Calculated properties

## monoclinic Zn3Tl2Te4 (C2/c, No. 15), temperature: 300
r²SCAN results
lattice thermal conductivity along the c axis at room temperature (BTE, r2SCAN): 0.54 W/m-K

## monoclinic Ga4Cu2Te7 (C2, No. 5), temperature: 300
r²SCAN results
lattice thermal conductivity along the c axis at room temperature (BTE, r2SCAN): 5.43 W/m-K